First-principles data

When an isolated neutral Fe–Zr atom pair (lowest-lying state found, measured from the free-atom dissociation limit) is calculated with scalar-relativistic LDA (remark: not checked against measurements), the pair potential V(r) at r = 0.25 Å is 10567.2 eV, the pair potential V(r) at r = 0.3 Å is 6938.3 eV, the pair potential V(r) at r = 0.35 Å is 4607.4 eV, the pair potential V(r) at r = 0.4 Å is 3200.0 eV, the pair potential V(r) at r = 0.45 Å is 2293.0 eV and the pair potential V(r) at r = 0.5 Å is 1671.1 eV. We ran scalar-relativistic PBE0 on an isolated neutral O–Pd atom pair (lowest-lying state found, measured from the free-atom dissociation limit) (remark: not checked against measurements) and found that its pair potential V(r) at r = 0.2 Å is 6995.2 eV, its pair potential V(r) at r = 0.25 Å is 4348.3 eV, its pair potential V(r) at r = 0.3 Å is 2831.7 eV, its pair potential V(r) at r = 0.35 Å is 1931.1 eV, its pair potential V(r) at r = 0.4 Å is 1372.5 eV and its pair potential V(r) at r = 0.45 Å is 1003.9 eV. We ran scalar-relativistic PBE0 on an isolated neutral Be–Zn atom pair (lowest-lying state found, measured from the free-atom dissociation limit) (remark: not checked against measurements) and found that its pair potential V(r) at r = 0.8 Å is 55.64 eV, its pair potential V(r) at r = 0.9 Å is 36.05 eV, its pair potential V(r) at r = 1 Å is 24.49 eV, its pair potential V(r) at r = 1.1 Å is 17.22 eV, its pair potential V(r) at r = 1.2 Å is 12.26 eV and its pair potential V(r) at r = 1.3 Å is 8.740 eV. When an isolated neutral P–Fe atom pair (lowest-lying state found, measured from the free-atom dissociation limit) is calculated with scalar-relativistic LDA (remark: not checked against measurements), the pair potential V(r) at r = 0.5 Å is 775.6 eV, the pair potential V(r) at r = 0.6 Å is 448.4 eV, the pair potential V(r) at r = 0.7 Å is 266.5 eV, the pair potential V(r) at r = 0.8 Å is 153.6 eV, the pair potential V(r) at r = 0.9 Å is 88.11 eV and the pair potential V(r) at r = 1 Å is 51.62 eV. When a free pair of neutral lanthanum atoms (lowest-lying state found, measured from the free-atom dissociation limit) is calculated with scalar-relativistic PBE0 (remark: not checked against measurements), the pair potential V(r) at r = 1.4 Å is 77.65 eV, the pair potential V(r) at r = 1.5 Å is 52.54 eV, the pair potential V(r) at r = 1.6 Å is 34.80 eV, the pair potential V(r) at r = 1.8 Å is 14.28 eV, the pair potential V(r) at r = 2 Å is 4.516 eV and the pair potential V(r) at r = 2.2 Å is -0.233 eV. We ran scalar-relativistic MP2 on an isolated neutral I–Ir atom pair (lowest-lying state found, measured from the free-atom dissociation limit) (remark: not checked against measurements) and found that its pair potential V(r) at r = 1.1 Å is 210.9 eV. When an isolated pair of neutral B and Sn atoms (lowest electronic state found, relative to the separate atoms) is calculated with scalar-relativistic Hartree-Fock (remark: not checked against measurements), the pair potential V(r) at r = 0.125 Å is 11361.9 eV, the pair potential V(r) at r = 0.15 Å is 8284.5 eV, the pair potential V(r) at r = 0.2 Å is 4888.6 eV, the pair potential V(r) at r = 0.25 Å is 3077.9 eV, the pair potential V(r) at r = 0.3 Å is 2023.4 eV and the pair potential V(r) at r = 0.35 Å is 1390.6 eV. We ran scalar-relativistic LDA on an isolated neutral N–Cl atom pair (lowest-lying state found, measured from the free-atom dissociation limit) (remark: not checked against measurements) and found that its pair potential V(r) at r = 1.4 Å is -3.528 eV. When an isolated neutral Ga–Sb atom pair (lowest-lying state found, measured from the free-atom dissociation limit) is calculated with scalar-relativistic r2SCAN (remark: not checked against measurements), the pair potential V(r) at r = 0.3 Å is 9606.7 eV, the pair potential V(r) at r = 0.35 Å is 6460.4 eV, the pair potential V(r) at r = 0.4 Å is 4554.4 eV, the pair potential V(r) at r = 0.45 Å is 3231.3 eV, the pair potential V(r) at r = 0.5 Å is 2302.4 eV and the pair potential V(r) at r = 0.6 Å is 1263.1 eV. We ran scalar-relativistic MP2 on an isolated pair of neutral Br and I atoms (lowest electronic state found, relative to the separate atoms) (remark: not checked against measurements) and found that its pair potential V(r) at r = 2.2 Å is -1.574 eV and its pair potential V(r) at r = 2.4 Å is -2.201 eV. When an isolated neutral Li–F atom pair (lowest-lying state found, measured from the free-atom dissociation limit) is calculated with scalar-relativistic PBE0 (remark: not checked against measurements), the pair potential V(r) at r = 0.6 Å is 52.85 eV, the pair potential V(r) at r = 0.7 Å is 32.90 eV, the pair potential V(r) at r = 0.8 Å is 18.18 eV, the pair potential V(r) at r = 0.9 Å is 8.349 eV, the pair potential V(r) at r = 1 Å is 2.202 eV and the pair potential V(r) at r = 1.1 Å is -1.497 eV. When an isolated neutral I–Ba atom pair (lowest-lying state found, measured from the free-atom dissociation limit) is calculated with scalar-relativistic Hartree-Fock (remark: not checked against measurements), the pair potential V(r) at r = 0.35 Å is 10497.7 eV, the pair potential V(r) at r = 0.4 Å is 7306.6 eV, the pair potential V(r) at r = 0.45 Å is 5239.0 eV, the pair potential V(r) at r = 0.5 Å is 3836.1 eV, the pair potential V(r) at r = 0.6 Å is 2122.8 eV and the pair potential V(r) at r = 0.7 Å is 1296.6 eV. We ran scalar-relativistic CCSD(T) on an isolated neutral Ar–K atom pair (lowest-lying state found, measured from the free-atom dissociation limit) (remark: not checked against measurements) and found that its pair potential V(r) at r = 2.8 Å is 0.255 eV, its pair potential V(r) at r = 3 Å is 0.146 eV, its pair potential V(r) at r = 3.25 Å is 0.082 eV and its pair potential V(r) at r = 3.5 Å is 0.050 eV. We ran scalar-relativistic Hartree-Fock on a free pair of neutral sodium atoms (lowest-lying state found, measured from the free-atom dissociation limit) (remark: not checked against measurements) and found that its pair potential V(r) at r = 0.35 Å is 850.0 eV, its pair potential V(r) at r = 0.4 Å is 600.7 eV, its pair potential V(r) at r = 0.45 Å is 437.5 eV, its pair potential V(r) at r = 0.5 Å is 328.5 eV, its pair potential V(r) at r = 0.6 Å is 203.8 eV and its pair potential V(r) at r = 0.7 Å is 143.5 eV. When an isolated neutral Tc–Hf atom pair (lowest-lying state found, measured from the free-atom dissociation limit) is calculated with scalar-relativistic MP2 (remark: not checked against measurements; lacks spin-orbit coupling, which matters here), the pair potential V(r) at r = 1.1 Å is 118.4 eV, the pair potential V(r) at r = 1.2 Å is 68.18 eV and the pair potential V(r) at r = 1.3 Å is 37.41 eV. When an isolated neutral Cs–Ta atom pair (lowest-lying state found, measured from the free-atom dissociation limit) is calculated with scalar-relativistic ωB97M-V (remark: not checked against measurements; lacks spin-orbit coupling, which matters here), the pair potential V(r) at r = 2 Å is 6.137 eV, the pair potential V(r) at r = 2.2 Å is 2.658 eV, the pair potential V(r) at r = 2.4 Å is 1.010 eV, the pair potential V(r) at r = 2.6 Å is 0.109 eV and the pair potential V(r) at r = 2.8 Å is -0.372 eV. We ran scalar-relativistic PBE0 on an isolated pair of neutral Se and Sb atoms (lowest electronic state found, relative to the separate atoms) (remark: not checked against measurements) and found that its pair potential V(r) at r = 2.2 Å is -2.930 eV. We ran scalar-relativistic Hartree-Fock on an isolated neutral C–Au atom pair (lowest-lying state found, measured from the free-atom dissociation limit) (remark: not checked against measurements) and found that its pair potential V(r) at r = 0.2 Å is 7468.5 eV, its pair potential V(r) at r = 0.25 Å is 4610.0 eV, its pair potential V(r) at r = 0.3 Å is 3022.2 eV, its pair potential V(r) at r = 0.35 Å is 2039.9 eV, its pair potential V(r) at r = 0.4 Å is 1418.7 eV and its pair potential V(r) at r = 0.45 Å is 1017.5 eV. When an isolated neutral Cs–Pb atom pair (lowest-lying state found, measured from the free-atom dissociation limit) is calculated with scalar-relativistic PBE0 (remark: not checked against measurements; lacks spin-orbit coupling, which matters here), the pair potential V(r) at r = 1.2 Å is 171.3 eV, the pair potential V(r) at r = 1.3 Å is 116.9 eV, the pair potential V(r) at r = 1.4 Å is 81.12 eV, the pair potential V(r) at r = 1.5 Å is 56.97 eV, the pair potential V(r) at r = 1.6 Å is 40.28 eV and the pair potential V(r) at r = 1.8 Å is 20.26 eV. We ran scalar-relativistic MP2 on an isolated neutral C–Pd atom pair (lowest-lying state found, measured from the free-atom dissociation limit) (remark: not checked against measurements) and found that its pair potential V(r) at r = 0.45 Å is 770.3 eV, its pair potential V(r) at r = 0.5 Å is 575.0 eV, its pair potential V(r) at r = 0.6 Å is 326.1 eV, its pair potential V(r) at r = 0.7 Å is 179.5 eV, its pair potential V(r) at r = 0.8 Å is 98.35 eV and its pair potential V(r) at r = 0.9 Å is 53.77 eV. We ran scalar-relativistic MP2 on an isolated neutral Cr–Ag atom pair (lowest-lying state found, measured from the free-atom dissociation limit) (remark: not checked against measurements) and found that its pair potential V(r) at r = 1.3 Å is 34.84 eV, its pair potential V(r) at r = 1.4 Å is 22.90 eV, its pair potential V(r) at r = 1.5 Å is 14.98 eV, its pair potential V(r) at r = 1.6 Å is 9.855 eV, its pair potential V(r) at r = 2 Å is 0.520 eV and its pair potential V(r) at r = 2.2 Å is -0.748 eV. We ran scalar-relativistic r2SCAN on an isolated neutral Cl–Ga atom pair (lowest-lying state found, measured from the free-atom dissociation limit) (remark: not checked against measurements) and found that its pair potential V(r) at r = 1.8 Å is -3.140 eV and its pair potential V(r) at r = 2 Å is -4.577 eV. When an isolated neutral Ru–Xe atom pair (lowest-lying state found, measured from the free-atom dissociation limit) is calculated with scalar-relativistic ωB97M-V (remark: not checked against measurements), the pair potential V(r) at r = 0.8 Å is 664.1 eV, the pair potential V(r) at r = 0.9 Å is 421.9 eV, the pair potential V(r) at r = 1 Å is 274.6 eV, the pair potential V(r) at r = 1.1 Å is 179.2 eV, the pair potential V(r) at r = 1.2 Å is 117.8 eV and the pair potential V(r) at r = 1.3 Å is 78.11 eV. We ran scalar-relativistic CCSD(T) on an isolated neutral Mn–Hf atom pair (lowest-lying state found, measured from the free-atom dissociation limit) (remark: not checked against measurements; lacks spin-orbit coupling, which matters here; less sure, as one determinant describes the pair poorly) and found that its pair potential V(r) at r = 1.3 Å is 23.21 eV, its pair potential V(r) at r = 1.4 Å is 12.94 eV, its pair potential V(r) at r = 1.5 Å is 7.191 eV, its pair potential V(r) at r = 1.6 Å is 4.377 eV and its pair potential V(r) at r = 1.8 Å is 1.318 eV.